NaLiIr₂O₄ [P2/m], (010) in-plane biaxial strain of +1.2%; HSE06@PBE; calculated E_gap 2.84 eV
PbCd2S3 [Cmmm], on the lattice of BaCd2S3; GGA-PBEsol; mean NN distance 2.658 Å; mean Pb-site bond distance (CN = 8) 3.259 Å